Simulation summary

According to PBEsol, the polar Pca2₁ phase of HfO2 with 12.5 cat.% Y and 12.5 cat.% Ta (stress-free, Hf24Y4Ta4O64 SQS supercell, one configuration) (remark: not checked against measurements) has an a-axis length of 5.242 angstrom, a cell length b of 5.039 angstrom and a c of 5.066 angstrom.
At the r2SCAN+rVV10 level, cubic rocksalt (B1) GaN with 4.17% yttrium substitution on the cation sublattice (stress-free, Ga46Y2N48 SQS supercell, one configuration) (remark: not checked against measurements) shows an a-axis length of 4.246 angstrom.
At the PBEsol level, polar orthorhombic Hf0.5Zr0.5O2 (space group 29) with cation-site Y at 12.5% and compensating O vacancies on 3.12% of the O sublattice ((111) film, equibiaxial strain +2%, one SQS realization, cell contents Hf14Zr14Y4O62) (remark: not checked against measurements; the polar phase is strongly distorted) shows an a-axis length of 5.267 angstrom, a cell length b of 5.117 angstrom and a c of 5.143 angstrom.
At the r2SCAN+rVV10 level, GaN:B (4.17 cat%), layered hexagonal structure with the layers fixed flat (ε_xx = ε_yy = 0% referred to the wurtzite phase's (0001) plane, one SQS realization, Ga46B2N48) (remark: not checked against measurements) shows an a-axis length of 3.151 angstrom and a c of 5.149 angstrom.
At the PBEsol level, ZnCdPt2 [P4/mmm] shows a unit cell dimension a of 2.902 angstrom and a lattice constant c of 7.249 angstrom. As measured, it has a = 2.9, c = 7.24 Å (Guinier powder diffraction).
At the r²SCAN level, AlNi4Zr5 [P4/m] shows a unit cell dimension a of 7.165 angstrom and a lattice constant c of 3.312 angstrom.
According to PBEsol, layered hexagonal GaN co-doped with 12.5 cat% Ca and 12.5 cat% Si, held flat (stress-free, Ga36Ca6Si6N48 SQS supercell, one configuration) (remark: not checked against measurements) has an a-axis length of 3.388 angstrom and a c of 4.583 angstrom.
According to r²SCAN, wurtzite Al0.67Sc0.33N with Zn on 6.25% of the cation sites and compensating vacancies on 2.08% of the N sites (stress-free, Al29Sc16Zn3N47 SQS supercell, one configuration) (remark: not checked against measurements) has an a-axis length of 3.278 angstrom and a c of 5.025 angstrom.
According to LDA, AlN:Gd (8.33 cat%), layered hexagonal structure with the layers fixed flat (ε_xx = ε_yy = +2% referred to the wurtzite phase's (0001) plane, one SQS realization, Al44Gd4N48) (remark: not checked against measurements) has an a-axis length of 3.214 angstrom and a c of 4.384 angstrom.
At the r²SCAN level, 6R-CaGe2 [R-3m] shows a lattice parameter a (hexagonal setting) of 3.999 angstrom and a lattice parameter c (hexagonal setting) of 30.403 angstrom.
According to LDA, AlN:Sc (16.7 cat%), layered hexagonal structure with the layers fixed flat (ε_xx = ε_yy = 0% referred to the wurtzite phase's (0001) plane, one SQS realization, Al40Sc8N48) (remark: not checked against measurements) has an a-axis length of 3.163 angstrom and a c of 4.381 angstrom.
At the r²SCAN level, polar orthorhombic HfO2 (space group 29) with cation-site Sr at 3.12% and compensating O vacancies on 1.56% of the O sublattice (stress-free, Hf31SrO63 SQS supercell, one configuration) (remark: not checked against measurements) shows an a-axis length of 5.259 angstrom, a cell length b of 5.035 angstrom and a c of 5.083 angstrom.